PET-OMAD-S (machine-learned potential) run on CdIn2S2Se2 (space group C2, monoclinic) finished: bulk modulus B0 = 28 GPa
HSE06 run on V2Co (space group I4/mcm, tetragonal) finished: bulk modulus B0 = 236 GPa
MACE-MPA-0 (machine-learned potential) run on Ti2V3Pd (space group R-3m) finished: bulk modulus B0 = 167 GPa
PBEsol run on SrAuLiSi2 (space group I-4m2, tetragonal) finished: bulk modulus B0 = 74 GPa
LDA run on CdAlSbS (space group R3m, rhombohedral) finished: bulk modulus B0 = 60 GPa
PBEsol run on Sc2NiP (space group Amm2) finished: bulk modulus B0 = 119 GPa
HSE06 run on In4PSb3 (space group R3m, rhombohedral) finished: bulk modulus B0 = 48 GPa
PBEsol run on Mo4VRu (space group P4/mmm) finished: bulk modulus B0 = 270 GPa
MACE-MPA-0 (machine-learned potential) run on Ti3HfC2N2 (space group Cmmm, orthorhombic) finished: bulk modulus B0 = 282 GPa
PBEsol run on OsTeSe (space group Pmn21, orthorhombic) finished: bulk modulus B0 = 147 GPa
PBEsol run on CdTlAsSe (space group R3m) finished: bulk modulus B0 = 49 GPa
PBEsol run on W2TaMo3 (space group Cmm2, orthorhombic) finished: bulk modulus B0 = 281 GPa